[r²SCAN+rVV10] PbPtBr6 (space group R-3): mass per unit volume = 5.98 g/cm3, energy relative to competing phases = 42 meV/atom, energy of cohesion = 2.84 eV/atom